| compound | symmetry | system | functional | calculated band gap [eV] |
|---|---|---|---|---|
| lithium trisilicate | No. 57 | +1.6% uniaxial strain along [100] | HSE06 | 7.14 |